Relaxed structures from a DFT study of interstitial N at the perfect basal screw dislocation in GaN (P63mc)

They can include metastable forms and reference structures, such as a clean host or a free molecule. Learned potentials proposed many of the starting structures, and made any amorphous part.

The defect in the perfect supercell (Ga288N289, charge +3), relaxed in r2SCAN:
577
Lattice="16.5425 -15.5511 0 16.5425 15.5511 0 0 0 12.7345" pbc="T T T"
N 18.363 -13.607 0.002
Ga 14.682 -12.967 0.002
N 14.69 -11.013 0.003
N 20.176 -11.021 0.024
Ga 12.846 -10.373 0.002
Ga 18.286 -10.37 0.037
N 12.857 -8.42 0.001
N 18.367 -8.423 0.003
N 23.893 -8.39 0.018
Ga 9.179 -7.78 0.002
Ga 14.689 -7.779 0.002
Ga 20.177 -7.723 0.034
N 9.18 -5.82 0.002
N 14.7 -5.828 0.001
N 20.207 -5.801 0.007
N 25.723 -5.806 0.001
Ga 7.342 -5.19 0.001
Ga 12.86 -5.193 0.002
Ga 18.359 -5.168 0.002
Ga 23.883 -5.168 0
N 7.343 -3.212 -0.001
N 12.864 -3.238 0.002
N 18.372 -3.226 0.001
N 23.881 -3.23 -0.001
N 29.39 -3.234 0.001
Ga 3.646 -2.629 0.017
Ga 9.206 -2.632 0.004
Ga 14.703 -2.598 0.002
Ga 20.209 -2.581 0.001
Ga 25.72 -2.581 0.002
N 3.637 -0.667 0.026
N 9.218 -0.669 0.008
N 14.703 -0.645 0.001
N 20.212 -0.636 0
N 25.719 -0.636 0.001
N 31.228 -0.645 0.001
Ga 1.794 -0.018 0.01
Ga 12.872 -0.013 0.002
Ga 18.375 0.003 0.001
Ga 23.883 0.009 0.001
Ga 29.389 -0.001 0.002
N 7.369 1.876 0.05
N 12.861 1.944 -0.001
N 18.374 1.953 0.001
N 23.883 1.958 0.001
N 29.393 1.95 0.001
Ga 3.648 2.558 0.011
Ga 9.204 2.551 0.013
Ga 14.707 2.583 0.001
Ga 20.212 2.595 0.001
Ga 25.719 2.595 0.001
N 9.226 4.53 0.024
N 14.701 4.537 0
N 20.211 4.547 0.001
N 25.721 4.547 0.001
Ga 18.375 5.181 0.001
Ga 23.884 5.185 0.001
N 12.853 7.129 0.002
N 18.368 7.135 0.001
N 23.884 7.141 0
Ga 9.225 7.826 -0.001
Ga 14.701 7.772 0.002
Ga 20.207 7.771 0
N 14.687 9.722 0.002
N 20.203 9.731 -0.001
Ga 12.856 10.37 0.003
Ga 18.36 10.353 0.002
N 18.356 12.309 0.002
Ga 14.686 12.953 0.002
Ga 7.395 -0.126 0.09
Ga 7.605 5.362 0.45
N 15.604 -13.608 1.594
Ga 17.432 -12.979 1.601
N 11.934 -11.009 1.593
N 17.428 -11.023 1.613
Ga 15.584 -10.373 1.602
Ga 21.11 -10.349 1.606
N 10.099 -8.415 1.592
N 15.611 -8.422 1.594
N 21.125 -8.41 1.591
Ga 11.937 -7.783 1.593
Ga 17.436 -7.771 1.601
Ga 22.938 -7.724 1.627
N 6.423 -5.819 1.591
N 11.943 -5.829 1.593
N 17.455 -5.826 1.593
N 22.962 -5.805 1.596
Ga 10.105 -5.201 1.597
Ga 15.612 -5.186 1.594
Ga 21.12 -5.155 1.602
Ga 26.646 -5.168 1.601
N 4.577 -3.246 1.599
N 10.11 -3.243 1.599
N 15.62 -3.236 1.593
N 21.128 -3.22 1.594
N 26.636 -3.228 1.594
Ga 6.412 -2.635 1.612
Ga 11.951 -2.607 1.596
Ga 17.455 -2.588 1.595
Ga 22.965 -2.579 1.593
Ga 28.476 -2.588 1.594
N 6.408 -0.671 1.624
N 0.893 -0.648 1.599
N 11.954 -0.649 1.596
N 17.458 -0.64 1.593
N 22.967 -0.635 1.592
N 28.473 -0.64 1.593
Ga 4.571 -0.025 1.604
Ga 10.129 -0.023 1.609
Ga 15.623 -0.005 1.593
Ga 21.129 0.006 1.593
Ga 26.636 0.004 1.593
Ga 32.137 -0.011 1.596
N 4.585 1.944 1.59
N 10.111 1.94 1.599
N 15.618 1.948 1.592
N 21.128 1.956 1.592
N 26.637 1.954 1.592
Ga 6.417 2.551 1.609
Ga 11.963 2.569 1.598
Ga 17.459 2.589 1.592
Ga 22.965 2.596 1.592
Ga 28.472 2.59 1.594
N 6.416 4.525 1.618
N 11.975 4.526 1.6
N 17.455 4.542 1.592
N 22.966 4.548 1.592
Ga 10.19 5.181 1.647
Ga 15.624 5.178 1.593
Ga 21.129 5.184 1.592
Ga 26.637 5.182 1.593
N 10.097 7.127 1.592
N 15.61 7.13 1.593
N 21.126 7.14 1.592
Ga 11.953 7.78 1.597
Ga 17.451 7.768 1.594
Ga 22.965 7.771 1.592
N 11.931 9.724 1.593
N 17.444 9.722 1.594
Ga 21.121 10.347 1.597
Ga 15.608 10.361 1.594
N 15.602 12.313 1.594
Ga 17.437 12.945 1.597
N 18.367 -13.609 3.185
Ga 14.681 -12.968 3.187
N 14.685 -11.015 3.19
N 20.205 -11.015 3.178
Ga 12.845 -10.373 3.187
Ga 18.355 -10.372 3.192
N 12.856 -8.42 3.185
N 18.37 -8.422 3.184
N 23.881 -8.427 3.182
Ga 9.18 -7.784 3.185
Ga 14.688 -7.78 3.187
Ga 20.193 -7.767 3.195
N 9.183 -5.829 3.186
N 14.699 -5.829 3.185
N 20.21 -5.824 3.185
N 25.718 -5.827 3.184
Ga 7.345 -5.203 3.189
Ga 12.86 -5.193 3.186
Ga 18.367 -5.179 3.186
Ga 23.888 -5.164 3.191
N 7.347 -3.244 3.19
N 12.865 -3.239 3.186
N 18.375 -3.232 3.185
N 23.883 -3.225 3.186
N 29.39 -3.236 3.185
Ga 3.654 -2.61 3.19
Ga 9.187 -2.613 3.188
Ga 14.704 -2.599 3.186
Ga 20.208 -2.58 3.187
Ga 25.721 -2.581 3.187
N 3.656 -0.649 3.187
N 9.184 -0.65 3.186
N 14.706 -0.647 3.186
N 20.212 -0.635 3.185
N 25.719 -0.636 3.185
N 31.226 -0.646 3.187
Ga 1.813 -0.016 3.188
Ga 7.349 -0.026 3.203
Ga 12.875 -0.015 3.19
Ga 18.376 0.002 3.185
Ga 23.883 0.008 3.185
Ga 29.388 -0.003 3.186
N 7.346 1.939 3.188
N 12.867 1.941 3.188
N 29.392 1.948 3.185
N 18.374 1.952 3.184
N 23.882 1.956 3.184
Ga 3.651 2.577 3.189
Ga 9.191 2.569 3.19
Ga 14.71 2.582 3.186
Ga 20.212 2.594 3.184
Ga 25.719 2.594 3.184
N 9.18 4.535 3.185
N 14.709 4.536 3.188
N 20.211 4.546 3.183
N 25.721 4.546 3.184
Ga 12.889 5.178 3.197
Ga 18.376 5.18 3.184
Ga 23.883 5.183 3.184
N 12.854 7.128 3.186
N 18.368 7.133 3.185
N 23.884 7.138 3.184
Ga 9.185 7.784 3.19
Ga 14.7 7.772 3.186
Ga 20.206 7.767 3.186
N 14.687 9.722 3.185
N 20.202 9.722 3.187
Ga 12.855 10.367 3.187
Ga 18.364 10.356 3.186
N 18.362 12.313 3.186
Ga 14.684 12.953 3.186
Ga 7.345 5.176 3.254
N 15.608 -13.606 4.776
Ga 17.438 -12.972 4.776
N 11.931 -11.01 4.776
N 17.448 -11.017 4.776
Ga 15.601 -10.374 4.776
Ga 21.102 -10.37 4.776
N 10.099 -8.418 4.777
N 15.613 -8.422 4.776
N 21.127 -8.423 4.776
Ga 11.935 -7.782 4.777
Ga 17.441 -7.777 4.776
Ga 22.957 -7.763 4.777
N 6.42 -5.829 4.777
N 11.942 -5.829 4.777
N 17.456 -5.829 4.776
N 22.965 -5.824 4.777
Ga 10.104 -5.197 4.777
Ga 15.614 -5.187 4.777
Ga 21.125 -5.172 4.777
Ga 26.643 -5.178 4.777
N 4.582 -3.238 4.777
N 10.106 -3.239 4.777
N 15.621 -3.237 4.777
N 21.129 -3.229 4.777
N 26.635 -3.233 4.777
Ga 6.42 -2.615 4.777
Ga 11.947 -2.606 4.777
Ga 17.456 -2.591 4.777
Ga 22.963 -2.578 4.777
Ga 28.474 -2.591 4.777
N 6.416 -0.651 4.777
N 0.899 -0.648 4.777
N 11.945 -0.649 4.777
N 17.46 -0.642 4.777
N 22.965 -0.634 4.777
N 28.472 -0.642 4.777
Ga 4.574 -0.021 4.777
Ga 10.114 -0.02 4.777
Ga 15.626 -0.007 4.777
Ga 21.129 0.008 4.777
Ga 26.636 0.005 4.777
Ga 32.142 -0.01 4.777
N 4.579 1.941 4.776
N 10.106 1.942 4.777
N 15.622 1.946 4.777
N 21.128 1.957 4.777
N 26.636 1.954 4.777
Ga 6.413 2.555 4.777
Ga 11.953 2.577 4.777
Ga 17.461 2.589 4.777
Ga 22.966 2.596 4.777
Ga 28.471 2.589 4.776
N 6.398 4.516 4.777
N 11.944 4.534 4.777
N 17.46 4.541 4.777
N 22.966 4.547 4.777
Ga 10.122 5.179 4.777
Ga 15.632 5.178 4.777
Ga 21.129 5.181 4.777
Ga 26.636 5.18 4.777
N 10.096 7.127 4.777
N 15.611 7.13 4.777
N 21.125 7.134 4.777
Ga 11.944 7.776 4.777
Ga 17.452 7.769 4.777
Ga 22.963 7.766 4.777
N 11.931 9.722 4.777
N 17.445 9.723 4.777
Ga 15.609 10.361 4.777
Ga 21.124 10.353 4.777
N 15.604 12.313 4.777
Ga 17.439 12.947 4.777
Ga 7.345 5.176 6.3
N 18.367 -13.609 6.368
Ga 14.681 -12.968 6.366
N 14.685 -11.015 6.363
N 20.205 -11.015 6.374
Ga 12.844 -10.373 6.366
Ga 18.354 -10.372 6.361
N 12.856 -8.42 6.368
N 18.369 -8.422 6.368
N 23.881 -8.427 6.371
Ga 9.18 -7.784 6.368
Ga 14.688 -7.78 6.366
Ga 20.193 -7.767 6.358
N 9.183 -5.829 6.367
N 14.699 -5.829 6.368
N 20.21 -5.824 6.367
N 25.718 -5.827 6.369
Ga 7.345 -5.203 6.365
Ga 12.86 -5.193 6.367
Ga 18.367 -5.178 6.367
Ga 23.888 -5.164 6.362
N 7.347 -3.244 6.363
N 12.865 -3.239 6.367
N 18.375 -3.232 6.369
N 23.883 -3.225 6.368
N 29.389 -3.236 6.368
Ga 3.654 -2.61 6.363
Ga 9.187 -2.613 6.365
Ga 14.704 -2.599 6.367
Ga 20.208 -2.58 6.366
Ga 25.721 -2.581 6.367
N 3.656 -0.649 6.366
N 9.184 -0.65 6.367
N 14.706 -0.647 6.367
N 20.212 -0.635 6.368
N 25.719 -0.636 6.368
N 31.226 -0.646 6.366
Ga 1.812 -0.016 6.365
Ga 7.349 -0.026 6.351
Ga 12.875 -0.015 6.364
Ga 18.376 0.002 6.368
Ga 23.883 0.008 6.369
Ga 29.388 -0.003 6.367
N 7.346 1.939 6.366
N 12.866 1.941 6.365
N 29.392 1.948 6.368
N 18.374 1.952 6.369
N 23.882 1.956 6.369
Ga 3.651 2.577 6.364
Ga 9.191 2.569 6.363
Ga 14.71 2.582 6.367
Ga 20.212 2.594 6.369
Ga 25.719 2.594 6.369
N 9.18 4.535 6.368
N 14.709 4.536 6.366
N 20.211 4.546 6.37
N 25.721 4.546 6.369
Ga 12.889 5.178 6.357
Ga 18.376 5.18 6.369
Ga 23.883 5.183 6.369
N 12.854 7.128 6.367
N 18.368 7.133 6.368
N 23.884 7.137 6.369
Ga 9.185 7.784 6.363
Ga 14.7 7.772 6.367
Ga 20.206 7.767 6.367
N 14.687 9.722 6.368
N 20.202 9.722 6.367
Ga 12.855 10.367 6.367
Ga 18.364 10.356 6.368
N 18.362 12.313 6.368
Ga 14.684 12.952 6.367
N 17.428 -11.023 7.939
Ga 21.11 -10.348 7.946
Ga 22.937 -7.724 7.926
Ga 6.412 -2.635 7.942
N 6.408 -0.671 7.929
Ga 4.571 -0.025 7.949
Ga 10.129 -0.023 7.944
Ga 6.417 2.551 7.945
N 6.415 4.525 7.935
Ga 10.19 5.181 7.907
N 15.603 -13.608 7.959
Ga 17.431 -12.979 7.952
N 11.934 -11.009 7.96
Ga 15.583 -10.373 7.951
N 10.099 -8.415 7.961
N 15.611 -8.422 7.959
N 21.125 -8.41 7.962
Ga 11.937 -7.783 7.96
Ga 17.436 -7.771 7.951
N 6.423 -5.819 7.962
N 11.943 -5.829 7.96
N 17.455 -5.826 7.96
N 22.962 -5.805 7.957
Ga 10.105 -5.201 7.956
Ga 15.612 -5.186 7.959
Ga 21.12 -5.155 7.951
Ga 26.645 -5.168 7.952
N 4.577 -3.245 7.954
N 10.11 -3.243 7.954
N 15.62 -3.236 7.96
N 21.128 -3.22 7.959
N 26.636 -3.227 7.959
Ga 11.951 -2.607 7.957
Ga 17.455 -2.588 7.958
Ga 22.965 -2.579 7.96
Ga 28.476 -2.588 7.96
N 0.893 -0.648 7.954
N 11.954 -0.649 7.957
N 17.458 -0.64 7.96
N 22.967 -0.635 7.961
N 28.473 -0.64 7.96
Ga 15.623 -0.005 7.96
Ga 21.129 0.006 7.96
Ga 26.636 0.004 7.96
Ga 32.136 -0.011 7.957
N 4.585 1.944 7.963
N 10.11 1.941 7.955
N 15.618 1.948 7.961
N 21.128 1.956 7.961
N 26.637 1.954 7.96
Ga 11.963 2.569 7.956
Ga 17.459 2.589 7.961
Ga 22.965 2.596 7.961
Ga 28.472 2.59 7.96
N 11.975 4.526 7.953
N 17.455 4.542 7.961
N 22.966 4.548 7.961
Ga 15.624 5.178 7.961
Ga 21.129 5.184 7.961
Ga 26.637 5.182 7.96
N 10.097 7.126 7.961
N 15.61 7.13 7.96
N 21.126 7.14 7.961
Ga 11.953 7.78 7.957
Ga 17.451 7.768 7.959
Ga 22.965 7.771 7.961
N 11.931 9.724 7.96
N 17.444 9.722 7.959
Ga 21.121 10.347 7.956
Ga 15.608 10.361 7.959
N 15.602 12.313 7.959
Ga 17.437 12.945 7.957
Ga 7.604 5.363 9.103
N 20.174 -11.021 9.528
Ga 18.285 -10.37 9.515
N 18.367 -8.423 9.55
N 23.893 -8.39 9.536
Ga 20.177 -7.723 9.518
N 20.207 -5.801 9.546
Ga 3.646 -2.629 9.537
Ga 9.206 -2.632 9.549
N 3.637 -0.667 9.527
N 9.218 -0.669 9.545
Ga 7.395 -0.126 9.463
Ga 1.794 -0.018 9.543
N 7.368 1.876 9.504
Ga 3.648 2.559 9.542
Ga 9.204 2.551 9.541
N 9.225 4.53 9.53
N 18.363 -13.607 9.55
Ga 14.682 -12.967 9.551
N 14.69 -11.013 9.55
Ga 12.846 -10.373 9.551
N 12.857 -8.42 9.552
Ga 9.179 -7.78 9.551
Ga 14.689 -7.779 9.551
N 9.18 -5.82 9.551
N 14.7 -5.828 9.552
N 25.723 -5.806 9.553
Ga 7.342 -5.19 9.553
Ga 12.86 -5.193 9.551
Ga 18.359 -5.168 9.551
Ga 23.883 -5.168 9.553
N 7.343 -3.212 9.554
N 12.864 -3.238 9.551
N 18.372 -3.226 9.552
N 23.881 -3.23 9.554
N 29.39 -3.234 9.552
Ga 14.703 -2.598 9.551
Ga 20.209 -2.581 9.552
Ga 25.72 -2.581 9.551
N 14.703 -0.645 9.552
N 20.212 -0.636 9.553
N 25.719 -0.636 9.552
N 31.228 -0.645 9.552
Ga 12.872 -0.014 9.551
Ga 18.375 0.003 9.552
Ga 23.883 0.009 9.552
Ga 29.389 -0.001 9.552
N 12.861 1.944 9.554
N 18.374 1.953 9.552
N 23.883 1.958 9.552
N 29.393 1.95 9.552
Ga 14.708 2.583 9.553
Ga 20.212 2.595 9.552
Ga 25.719 2.595 9.552
N 14.701 4.537 9.554
N 20.211 4.547 9.552
N 25.721 4.547 9.553
Ga 12.88 5.179 9.555
Ga 18.375 5.181 9.552
Ga 23.884 5.185 9.553
N 12.853 7.129 9.551
N 18.368 7.135 9.552
N 23.884 7.141 9.553
Ga 9.225 7.826 9.555
Ga 14.701 7.772 9.551
Ga 20.207 7.771 9.553
N 14.687 9.722 9.552
N 20.203 9.731 9.555
Ga 12.856 10.37 9.551
Ga 18.36 10.353 9.552
N 18.355 12.309 9.551
Ga 14.686 12.953 9.551
N 15.606 -13.605 11.144
Ga 17.434 -12.975 11.144
N 11.934 -11.008 11.144
N 17.446 -11.013 11.144
Ga 15.588 -10.372 11.144
Ga 20.668 -10.204 11.143
N 10.099 -8.412 11.144
N 15.613 -8.421 11.144
N 21.088 -8.372 11.144
Ga 11.937 -7.784 11.144
Ga 17.437 -7.77 11.143
Ga 22.95 -7.781 11.144
N 6.421 -5.814 11.144
N 11.944 -5.83 11.144
N 17.456 -5.826 11.144
N 22.964 -5.848 11.144
Ga 10.107 -5.203 11.144
Ga 15.612 -5.186 11.144
Ga 21.124 -5.169 11.144
Ga 26.651 -5.158 11.144
N 4.583 -3.213 11.144
N 10.113 -3.246 11.144
N 15.619 -3.235 11.144
N 21.131 -3.23 11.144
N 26.637 -3.222 11.144
Ga 6.42 -2.604 11.144
Ga 11.953 -2.606 11.144
Ga 17.453 -2.586 11.144
Ga 22.964 -2.576 11.144
Ga 28.478 -2.586 11.144
N 0.899 -0.647 11.144
N 11.947 -0.647 11.144
N 17.457 -0.638 11.144
N 22.966 -0.633 11.144
N 28.474 -0.638 11.144
N 6.42 -0.543 11.144
Ga 4.474 -0.106 11.144
Ga 10.121 -0.023 11.144
Ga 15.623 -0.004 11.144
Ga 21.129 0.009 11.144
Ga 26.636 0.004 11.144
Ga 32.139 -0.01 11.144
Ga 6.425 1.807 11.144
N 4.545 1.897 11.143
N 10.095 1.948 11.144
N 15.618 1.948 11.144
N 21.128 1.957 11.144
N 26.637 1.954 11.144
Ga 11.955 2.58 11.144
Ga 17.459 2.59 11.144
Ga 22.965 2.597 11.144
Ga 28.472 2.59 11.144
N 7.036 4.023 11.146
N 11.937 4.537 11.144
N 17.456 4.543 11.144
N 22.966 4.549 11.144
N 6.139 4.684 11.141
Ga 10.131 5.203 11.144
Ga 15.625 5.178 11.144
Ga 21.129 5.185 11.144
Ga 26.637 5.183 11.144
N 10.098 7.14 11.144
N 15.609 7.131 11.144
N 21.127 7.14 11.144
Ga 11.959 7.782 11.144
Ga 17.451 7.768 11.144
Ga 22.964 7.774 11.144
N 11.932 9.726 11.144
N 17.442 9.722 11.144
Ga 15.607 10.361 11.144
Ga 21.124 10.361 11.144
N 15.603 12.314 11.144
Ga 17.438 12.945 11.144
Ga 12.88 5.179 12.733
